First-principles data

Calculations on C16 Zr2Ni in I4/mcm (+3% biaxial strain in the (100) plane, other dimensions held) with r2SCAN meta-GGA yield an electronic density of states near the Fermi level (within about 0.2 eV) of 1.000 states/eV per atom, a strain-induced change in total energy of 23.44 meV per atom and a mean in-plane stress (negative in compression) of 6.492 GPa. Calculations on Mo2 Nb1 W1 in Imm2 with PET-OMat-S (machine-learned potential) yield an incompressibility of 243 GPa.